First-principles data

Formula; Space group; Case; Method; Remark; Net moment [μB/atom]
RbIrPoO6; P312, trigonal; (11-20) face, t_film = 5.5 Å; PBEsol; -; 0.0
Mg4NiO5; C2/m, monoclinic; (100) face, t_film = 17.1 Å; PBEsol; -; 0.2
PdRuF6; R-3, rhombohedral; (10-10) face, t_film = 4.3 Å; HSE06; -; 0.2
α-titanium trichloride; R-3, rhombohedral; nanosheet, number of layers: 1; LDA; -; 0.2
Pd5Sn; -; thin film exposing the (110) face, parent-cubic {111} orientation, thickness of about 9 Å, with replacement of the outermost palladium by nickel; r2SCAN; -; 0.3
La6Mn2InGaS14; P3; -; TASK; not the ground state; 0.4
CaPdMnGe2; I-4m2; (100) surface, 4.1 Å film; r2SCAN+rVV10; -; 0.9
Co4Ni2Pt3Cu; Cm, monoclinic; -; HSE06; -; 1.1